Computed values

Compound & System & Method & Remark & Percolation barrier for migration, referenced to the deepest site, charge +2 [eV] \\
\hline
O-vacancy defect in a-InGaZnO4 cooled at 270 K ps⁻¹ & 168-atom sample no. 2 & HSE06 (relaxed in HSE06) & a learned potential made the glass; not checked against measurements; corrected for the glass's own relaxation & 1.62 \\